First-principles data

Formula  Space group  System  Method  DOS near EF (about ±0.4 eV) [states/eV per atom]
TiCo6P4  P-6m2  S substituting for P (6-fold site), 1 in 12  HSE06  0.387
cubic K2 La1 O6 Ru1  Fm-3m, no. 225  Ba_K, 1 in 6  PBEsol  0.524